We ran RPBE on FeAl (Pm-3m) (in shear on (112) along [-1-11], other stresses relaxed) (remark: past the first instability in r2SCAN) and found that its true shear stress (at 10.5% shear strain) is 7.07 GPa, its true shear stress (at 14% shear strain) is 8.87 GPa, its true shear stress (at 17.5% shear strain) is 10.4 GPa, its true shear stress (at 21% shear strain) is 11.4 GPa, its true shear stress (at 22.8% shear strain) is 11.3 GPa and its true shear stress (at 24.5% shear strain) is 10.6 GPa.
We ran transition-state theory on RPBE//r2SCAN+rVV10 on the reaction C2H4(g) → C2H4* (addition to dangling bonds; one C atom bonds to each site) at the two atoms of one dimer (bare C and bare C) on diamond(001)-2×1, otherwise covered with H (1.01 nm² surface cell) (remark: r2SCAN+rVV10 missed its lab check on barriers) and found that its log10 of the rate of crossing the barrier in s⁻¹ (from the gas at 1 Torr, per free site, 700 °C) is -9.9, its log10 of the rate of crossing the barrier in s⁻¹ (from the gas at 1 Torr, per free site, 900 °C) is -7.8 and its log10 of the rate of crossing the barrier in s⁻¹ (from the gas at 1 Torr, per free site, 1100 °C) is -6.3.
When an O vacancy near the interface of HfO2/SiO2 on Si(001) (model 2) (0.3 Å into the amorphous HfO2 from interface 3, the second interface of SiO2 with HfO2, at a site bonded to 3 Hf) is calculated with DFT-r2SCAN (remark: one site in one model; one charge is only metastable; the defect moves or rebonds away from this site; not converged with the cell's size; a lower structure may be missing; the same calculation in HSE06 missed its lab check), the transition level above valence band of Si (+2/+1) is 2.84 eV.
We ran rev-vdW-DF2 on the band of the O-H stretch of weakly hydrogen-bonded OH bonded to Si (the lower in wavenumber of 2 such; 2 modes per cell) at the reacting site before the step O-H* + SiMe3Cl → O-SiMe2Cl* + CH4 on α-cristobalite SiO2(101) with 4.9 single silanols per nm² (1.6 nm² cell) and found that its mean length of the stretching bonds is 0.981 Å.
When the surface step HCl_ads → Cl_ads + H_ads on NbSi2(10-12) (Si-terminated) with 13.7 F per nm² preadsorbed (surface cell area 1.53 nm²) is calculated with harmonic transition-state theory on r2SCAN+rVV10//rev-vdW-DF2 (remark: the same calculation in rev-vdW-DF2 missed its lab check on clean surfaces' barriers; the surface itself rearranges; the layer rearranges into a higher form than its reference, and a lower one may exist; may include a further rebuilding of the surface), the log10 of the forward rate constant in s⁻¹ (200 °C) is 7.6, the log10 of the forward rate constant in s⁻¹ (300 °C) is 8.1, the log10 of the forward rate constant in s⁻¹ (400 °C) is 8.5 and the log10 of the backward rate constant in s⁻¹ (300 °C, per site at unit coverages) is -0.4.
We ran DFT-r2SCAN on a Zn atom (bonded to 4 O; 3.12 Å from the defect) at an O vacancy holding two H (charge 0; as two H on metals; the missing O was bonded to 1 In and 2 Ga; nearest metals Ga at 2.1 Å, In at 2.1 Å, Ga at 2.4 Å, Ga at 3.2 Å and In at 3.7 Å) in amorphous InGaZnO_x (In/Ga/Zn molar ratio 3/2/1) (remark: such values missed their lab check; a learned potential made the glass) and found that its quadrupole coupling C_Q of ⁶⁷Zn is 17.0 MHz and its field-gradient asymmetry η is 0.80.
We ran DFT-r2SCAN on Er_Al in monoclinic Al7BN8 (Cm) (ordered alloy, Wyckoff position 4b, coordinated by 4 N at an average distance of 1.90 Å) and found that its distance from the Er atom to its nearest neighbour, N (charge +2) is 2.14 Å, its displacement of the Er atom from the lattice site (charge +2) is 0.31 Å, its distance from the Er atom to its nearest neighbour, N (charge 0) is 2.14 Å and its displacement of the Er atom from the lattice site (charge 0) is 0.19 Å.
We ran DD-PBE0 on HSE06 geometries on the F_O-N_O associate in cubic Y2O3 (Ia-3) (charge -1, spin 1/2, about C1 symmetry, nucleus: N with 4 Y at 2.22 to 2.29 Å, part of the defect, 4.83 Å from the atom with the most spin) (remark: this charge is never the stable one) and found that its isotropic ¹⁴N hyperfine coupling a is 0.18 MHz, its axial ¹⁴N hyperfine coupling b (A∥ = a + 2b) is 0.04 MHz, its quadrupole coupling eQVzz/h of ¹⁴N is -0.58 MHz and its net spin on the atom (in its Voronoi cell) is 0.000 electrons.
We ran DFT-HSE06 on vanadium (V, which isn't a vacancy) on Nb's site in ferroelectric LiNbO3 (R3c) (remark: a further charge may be stable; the carriers may be the host's own; a charge may not be stable; this method missed its lab check) and found that its highest stable charge is 4 e.
When the reaction HfCpNCl2* → HfCpCl2* + N* on Hf/N-terminated HfN(100) is calculated with rev-vdW-DF2 (remark: this method puts whole depositions too far uphill), the reaction energy (each species adsorbed separately) is 1.86 eV.
When the aqueous [Pb(SO4)(OH)(H2O)]⁻ ion (distorted trigonal pyramidal, singlet, ligand bound by 1 sulfuryl O; ligand, in any protonation state: sulfate) is calculated with B3LYP-D4/C-PCM with no outer waters, the O-H bond length of the most positive H is 0.971 Å, the zero-point energy is 140.9 kJ/mol and the coordination number of Pb is 3.
We ran ωB97M-V/SMD//B3LYP-D4 on F⁻-mediated splitting of Sc(OH)F(H2O)-NHSc(OH)2(H2O) (ScN model cluster) at its Sc–N bond under aqueous conditions (3 additional explicit waters, etchant concentration 1 mol/L, via initial coordination of the entering group to the metal) (remark: this method missed its lab check; the metal has fewer neighbors than in many solids, so may react far more easily than its film; the metal may hold too few waters; ωB97M-V's barriers on metals are below measured ones; forms with a further bridge, which can be much lower, were left out) and found that its Gibbs energy barrier at 25 °C (largest rise from the reactants or any minimum reached first) is 46.5 kJ/mol and its log10 of the Eyring rate per bond in s⁻¹ (25 °C, 1 mol/L of etchant) is 4.6.
When Au_i in monoclinic As2Se3 is calculated with r2SCAN+rVV10 with HSE06 band edges (remark: a lower state may be missing; a charge may not be stable), the highest stable charge is 3 e.
We ran r2SCAN on r2SCAN+rVV10 geometries on the reaction Si-C + HCl → Si-Cl + H-C of one molecule with one Si-C bond in hydrogen-free a-SiOC containing 9 at.% carbon (Si42C10O64 cell) (averaged over 3 representative bonds) (remark: barely checked against measurements; the glass is a bond-switching model; probably about 0.2 eV too low, to judge by coupled cluster on molecules) and found that its transition-state energy (relative to the free gas and the empty glass) is 3.55 eV and its activation barrier (from the molecule's lowest state beside the bond) is 2.59 eV.
We ran DD-PBE0 on HSE06 geometries on Co on Si's site in zinc-blende SiGe (F-43m) (an ordered alloy, charge -1, spin 1, about Cs symmetry, nucleus: Ge with 1 Co at 2.36 Å and 3 Si at 2.39 to 2.40 Å, 2.36 Å from the atom with the most spin) and found that its net spin on the atom (in its Voronoi cell) is 0.075 electrons.
We ran optB86b-vdW on r2SCAN geometries on Pd_Ti in cubic TiC (Fm-3m) (remark: not checked against measurements) and found that its solution energy (against bulk Pd and bulk Ti) is 4.99 eV.
We ran RPBE on rescaled rev-vdW-DF2 geometries on subsurface interstitial N under the Al/Rh-terminated RhAl(110) surface (the most weakly bound atom of an adsorbed layer of 5.3 N atoms/nm² (4 per cell), with the others left on the surface, most stable site up to 2.15 Å deep) (remark: the same calculation in rev-vdW-DF2 missed its lab check on pure metals; reference state: metastable, as a structure with two adatoms bonded lies lower) and found that its energy relative to N on the surface is 1.18 eV.
We ran DFT-r2SCAN on an O atom (bonded to 2 In and 1 Ga; 3.01 Å from the defect) at an O vacancy holding one H (charge -1; as H on metal; the missing O was bonded to 1 In and 2 Ga; nearest metals Ga at 1.6 Å, In at 1.7 Å, Ga at 2.1 Å, Ga at 3.2 Å and Ga at 3.8 Å) in amorphous In-Ga oxide (In:Ga = 1:2) (remark: such values missed their lab check; a learned potential made the glass; metals trap two of the electrons, and in HSE06 such forms are almost never as stable as charge +1) and found that its quadrupole coupling C_Q of ¹⁷O is 5.50 MHz and its field-gradient asymmetry η is 0.11.
When P solute atom at an Ag lattice site, coherent TB on (111), in cubic Ag (Fm-3m) is calculated with RPBE on rescaled r2SCAN geometries (VASP) (remark: not checked against measurements), the segregation energy (on the site nearest the fault plane, negative if bound) is -0.015 eV.
We ran LAK on r2SCAN geometries on an O atom (bonded to 2 In and 2 Zn; 3.76 Å from the defect) at an O vacancy (charge +2; the missing O was bonded to 1 In and 2 Zn; nearest metals Zn at 2.0 Å, Zn at 2.1 Å, In at 2.2 Å, Zn at 3.4 Å and Zn at 3.6 Å) in amorphous In-Zn oxide (In:Zn = 1:1) (remark: such values missed their lab check; a learned potential made the glass) and found that its quadrupole coupling C_Q of ¹⁷O is 2.21 MHz.
When random substitution of aluminum by tin in tetragonal CuAl2 (I4/mcm) (37% of Al sites, equivalent to 24.8 per 100 total lattice sites) is calculated with DFT-PBEsol, the root-mean-square displacement of the atoms from their lattice sites is 0.14 Å and the largest principal strain against the perfect crystal at equal volume (in any cell, uncertain by up to 2 points) is 1.7 %.
When Os diffusing by the vacancy mechanism in cubic NiSi2 (Fm-3m) (occupying the Ni lattice site, associated with a missing Ni atom) is calculated with RPBE on r2SCAN geometries (remark: the same calculation in r2SCAN missed its lab check), the activation energy of diffusion at a fixed vacancy concentration is 3.93 eV.
When the reaction Ir(CH2CHCHCH2)(Cp)* → Ir(cyclo[CCHCHCHCH])(CH2CHCHCH2)* + H* on Ir(211) precovered with 1.6 (Cp) per nm² (surface cell area 1.82 nm²) is calculated with optB88-vdW//rev-vdW-DF2 (remark: the same calculation in rev-vdW-DF2 missed its lab check on clean surfaces' barriers; the barrier may be too high, as the path starts above the reactants' lowest state), the activation barrier from the adsorbed reactant is 1.11 eV, the energy of the transition state relative to the gas-phase reactant is -2.74 eV and the energy of the transition state less that on the clean surface, both relative to the gas is 1.20 eV.
When La on Hf's site next to Ta on Hf's site in monoclinic HfO2 (P21/c) (charge +1, spin 1/2, about C1 symmetry, nucleus: O with 2 Hf at 2.04 to 2.09 Å, 1 O at 2.09 Å and 1 La at 2.35 Å, with the most spin) is calculated with DFT-HSE06, the isotropic ¹⁷O hyperfine coupling a is -57.7 MHz, the axial ¹⁷O hyperfine coupling b (A∥ = a + 2b) is -78.7 MHz, the quadrupole coupling eQVzz/h of ¹⁷O is -7.81 MHz, the field-gradient asymmetry η is 0.34, the net spin on the atom (in its Voronoi cell) is 0.473 electrons and the net s spin on the atom (in its PAW sphere) is 0.010 electrons.